We ran HISS on Tl2CrFI3 (space group Immm) and found that its largest spin moment on one atom is 3.358 μB.
We ran GGA-PBEsol on a neutral Y vacancy in Y2IrPt3Al4 (space group P-4m2) (40-atom cell, from the pure elements) and found that its defect formation energy is 4.2 eV.
When InZnLaMg (space group F-43m, no. 216) is calculated with r²SCAN, the lattice constant a is 7.322 Å, the density is 5.810 g/cm³, the mean distance to the nearest neighbour is 3.171 Å and the shortest distance between two atoms is 3.171 Å.
When PtHfGe(10-10) surface (space group P-62m, no. 189) (11.6 Å thick) is calculated with HISS, the density of states within about 0.2 eV of the Fermi level is 0.469 states/eV per atom.
When In<sub>5</sub>N<sub>3</sub>P<sub>2</sub>(11-20) surface (space group R3m, no. 160) (3.7 Å thick) is calculated with LDA (remark: doubtful: it includes the strain energy of another functional's geometry), the surface energy is 0.7 J/m².
We ran PET-OMat-S (machine-learned potential) on a Bi<sub>Sn</sub> center (next to 6 Ag and 6 Sn) in Sn<sub>3</sub>Ag<sub>5</sub>Pd<sub>4</sub> (space group P3m1, no. 156) (on 1 of 12 sublattice sites) and found that its substitution energy is 0.5 eV.
We ran GGA-PBEsol on a (100)-oriented film of CaRbCsCl<sub>4</sub> (approximately 8 Å thick, with Cd on the outermost Ca sites) and found that its ionization potential is 6.0 eV.
When the (100) surface of V8W (space group I4/mmm) (8.9 Å film) is calculated with SG4, the density of states within about 0.2 eV of the Fermi level is 1.233 states/eV per atom.
When an In<sub>Ge</sub> center (8-fold site) in Sr<sub>5</sub>Ge<sub>3</sub> (space group I4/mcm, no. 140) (on 1 of 12 sublattice sites) is calculated with r²SCAN, the lattice constant a is 8.180 Å, the lattice constant c is 15.98 Å, the mean distance from the doped site to its 8 nearest neighbours is 3.584 Å and the change in volume per atom is 1.662 %.
We ran LDA on a Sn<sub>Ge</sub> center (site 1 of 3) in IrPt<sub>3</sub>Sc<sub>2</sub>Ge<sub>4</sub> (space group C222, no. 21) (on 1 of 12 sublattice sites) and found that its density of states within about 0.4 eV of the Fermi level is 0.456 states/eV per atom.
When Cr3Si-type PtTa<sub>3</sub> is calculated with LDA, the energy of formation is -0.4 eV per atom.
We ran r2SCAN+SOC on a neutral Mg vacancy in MgAuCu2 (space group P4/mmm) (32-atom cell) and found that its density of states within about 0.4 eV of the Fermi level is 0.307 states/eV per atom.
When a neutral In<sub>Ti</sub> center (11-fold site) in Ga<sub>2</sub>InTi<sub>5</sub> (space group I4/mcm, no. 140) (supercell size: 32 atoms, reference: pure elements) is calculated with r2SCAN+D3(BJ)-ATM, the defect formation energy is 0.5 eV.
When an Ag<sub>Fe</sub> center (next to 8 Fe) in Ni<sub>2</sub>PtFe<sub>9</sub> (space group P4/mmm, no. 123) (on 1 of 18 sublattice sites) is calculated with GGA-PBEsol, the substitution energy is 1.2 eV.
When Ge substituting for Al in Y4RhAl (space group F-43m) (1 in 4) is calculated with PET-OMAD-S (machine-learned potential), the substitution energy is -0.5 eV.
We ran PET-OMat-S (machine-learned potential) on ordered Ru<sub>2</sub>Si<sub>0.5</sub>Ge<sub>0.5</sub> (space group Pmn2<sub>1</sub>, no. 31) and found that its bulk modulus is 243 GPa.